Simulation summary

Task: estimate the r²SCAN result for rhenium impurity at the CSL Σ7 (21-30)[0001] symmetric tilt boundary in close-packed hexagonal ruthenium (X_Ru substitutional at the GB, distance to GB plane 0.8 Å, one X atom per 0.61 nm²) (remark: this method missed its lab check).
Answer: segregation energy from a substitutional site in bulk Ru (negative if bound) -0.15 eV